Calculated properties

r2SCAN with HSE06 band edges run on NiSi2 on top of Si(110), with P segregated at the interface (remark: this method failed its lab check) finished: electron injection barrier = 0.24 eV, hole injection barrier = 0.88 eV